Sc₆GeSe₅ (No. 12) / r2SCAN meta-GGA / B0: 84 GPa
InAgSiTe₄ (No. 82) / r2SCAN+rVV10 / B0: 29 GPa
trirutile CoSb₂O₆ / r2SCAN+U / B0: 199 GPa
AlRh₃Ca₂ (No. 166) / r2SCAN meta-GGA / B0: 115 GPa
SrCa2CdO4 (Cmmm) / r2SCAN meta-GGA / B0: 116 GPa
GaZn₃LiS₅ (No. 1) / r2SCAN+rVV10 / B0: 66 GPa
In₂Cu₂TeS₃ (No. 5) / r2SCAN+rVV10 / B0: 69 GPa
Ir₂Sr₂Ge (No. 15) / r2SCAN meta-GGA / B0: 88 GPa
V₂CuO₆ (No. 2) / r2SCAN meta-GGA / B0: 42 GPa
SiS₂ (No. 14) / r2SCAN+rVV10 / B0: 16 GPa
Y3Mg2Os (Cmmm) / r2SCAN meta-GGA / B0: 57 GPa
Hf2CoIn (P4/mmm) / DFT (PBEsol) / B0: 125 GPa